Simulation summary

Zr3Sb4 (I4/mmm, #139), zirconium-site scandium (14-fold site), substituted fraction x = 1/15 | DFT-PBEsol | substitution energy E_sub -0.1 eV
B20 PtAl (P213), Sb substituting for Pt, 1 in 16 | DFT-PBEsol | substitution energy E_sub 4.3 eV
Pd3Se4 (I41/amd, #141), selenium-site tellurium, substituted fraction x = 1/16 | DFT (LDA) (remark: doubtful: it includes the strain energy of another functional's geometry) | substitution energy E_sub 0.1 eV
Ti2GaC MAX phase, gallium-site platinum, substituted fraction x = 1/8 | SevenNet-l3i5 (machine-learned potential) | substitution energy E_sub -0.4 eV
HfTiSe2Te2 (P3m1, #156), tellurium-site iodine (site 2 of 4), substituted fraction x = 1/12 | vdW-DF2 (remark: doubtful: it includes the strain energy of another functional's geometry) | substitution energy E_sub -1.0 eV
B2 VRu (Pm-3m), Si substituting for V, 1 in 16 | PET-OMat-S (machine-learned potential) | substitution energy E_sub -1.8 eV
NaBrF2 (P63/mmc, #194), bromine-site iodine, substituted fraction x = 1/8 | revTPSS (remark: doubtful: it includes the strain energy of another functional's geometry) | substitution energy E_sub -0.3 eV
SrIrZnSn (R3m, #160), tin-site antimony, substituted fraction x = 1/8 | DFT-PBEsol (remark: doubtful) | substitution energy E_sub -0.2 eV
BaCu4Se3 (Cmcm, #63), selenium-site arsenic (6-fold site), substituted fraction x = 1/12 | r2SCAN+SOC (remark: doubtful: it includes the strain energy of another functional's geometry) | substitution energy E_sub 0.7 eV
Ru3Sn7 (Im-3m, #229), tin-site copper (7-fold site), substituted fraction x = 1/28 | r2SCAN+rVV10 (remark: doubtful) | substitution energy E_sub 2.0 eV
D022 TiAl3 (I4/mmm, #139), aluminum-site palladium (site 2 of 2), substituted fraction x = 1/27 | DFT-r2SCAN | substitution energy E_sub -0.1 eV
Zn3N2 (Ia-3), S substituting for N (site 2 of 2), 1 in 16 | DFT-PBEsol (remark: doubtful) | substitution energy E_sub -0.3 eV
Nb2TiMoC4 (I-4m2, #119), molybdenum-site hafnium, substituted fraction x = 1/4 | WC (remark: doubtful: it includes the strain energy of another functional's geometry) | substitution energy E_sub -2.2 eV
2H-WSe2 (P63/mmc, #194), tungsten-site aluminum, substituted fraction x = 1/8 | HSE06+D3(BJ) | substitution energy E_sub 3.1 eV
Ga2AlSb3 (P31m, #157), antimony-site tellurium (next to 4 Ga), substituted fraction x = 1/18 | DFT-r2SCAN (remark: doubtful) | substitution energy E_sub 0.4 eV
Sc2AsTe (R-3m), Br substituting for Te, 1 in 7 | r2SCAN+SOC (remark: doubtful: it includes the strain energy of another functional's geometry) | substitution energy E_sub 0.1 eV
Na2Ti3O7-type Li2Ti3O7, titanium-site tantalum (site 3 of 3), substituted fraction x = 1/12 | SOGGA (remark: doubtful: it includes the strain energy of another functional's geometry) | substitution energy E_sub 1.5 eV
Sc8C3NS3 (R-3m, #166), scandium-site yttrium (6-fold site), substituted fraction x = 1/16 | DFT-PBEsol | substitution energy E_sub 0.6 eV
Ag3AsO4 (P-43n), Co substituting for As, 1 in 4 | DFT-PBEsol (remark: doubtful) | substitution energy E_sub 2.9 eV
Mn5Si3-type Y5Si3, silicon-site gold, substituted fraction x = 1/12 | MS1 (remark: doubtful: it includes the strain energy of another functional's geometry) | substitution energy E_sub 0.2 eV
Pt2BiTe3 (P-3m1), In substituting for Bi, 1 in 6 | DFT-HSE06 | substitution energy E_sub -0.4 eV
Sr2Zn2P3 (P-1), As substituting for P (4-fold site), 1 in 12 | MACE-MPA-0+D3(BJ) (machine-learned potential) | substitution energy E_sub 0.1 eV
Sc3Rh2In4 (P-6, #174), indium-site gallium (12-fold site), substituted fraction x = 1/12 | optB88-vdW (remark: doubtful: it includes the strain energy of another functional's geometry) | substitution energy E_sub -0.4 eV
cubic InN, nitrogen-site fluorine, substituted fraction x = 1/16 | DFT-HSE06 (remark: doubtful: it includes the strain energy of another functional's geometry) | substitution energy E_sub -1.7 eV
V3Mo5N8 (P-3m1, #164), nitrogen-site sulfur (next to 3 Mo and 3 V), substituted fraction x = 1/16 | DFT-PBEsol | substitution energy E_sub 1.5 eV
CeRhIn5 (P4/mmm), Au substituting for Rh, 1 in 4 | DFT-PBEsol | substitution energy E_sub 0.7 eV
Rb2GeCl4Br2 (I4/mmm, #139), chlorine-site sulfur, substituted fraction x = 1/16 | PET-OMat-S (machine-learned potential) | substitution energy E_sub 2.2 eV
ordered Ba0.5Sr1.5Zn (P4mm, #99), strontium-site potassium (13-fold site), substituted fraction x = 1/12 | DFT-r2SCAN | substitution energy E_sub 0.8 eV
La3NTe3 (C2/m, #12), nitrogen-site oxygen, substituted fraction x = 1/4 | DFT-r2SCAN | substitution energy E_sub -2.5 eV
ordered Mg0.4Cd0.6S (R3m, #160), magnesium-site copper (site 1 of 2), substituted fraction x = 1/8 | DFT-HSE06 | substitution energy E_sub 3.4 eV
β-Y2Si2O7, silicon-site rhodium, substituted fraction x = 1/6 | DFT-PBEsol | substitution energy E_sub 9.2 eV
In2GaP2As (P-3m1, #164), arsenic-site tin, substituted fraction x = 1/4 | PET-OMat-S (machine-learned potential) | substitution energy E_sub 0.2 eV